Simulation summary

1. Hf2ZrTiO8 [C222], +3.6% biaxial strain in the (001) plane: PBE computed minimum direct band gap 2.955 eV
2. ScYN2 [P3m1]: r2SCAN computed minimum direct band gap 2.197 eV